Calculated properties

DFT (LDA) gives a TaWGe2Si2(010) slab [Amm2, #38] (t_film = 7.0 Å) a DOS within ~0.2 eV of EF of 0.672 states/eV per atom.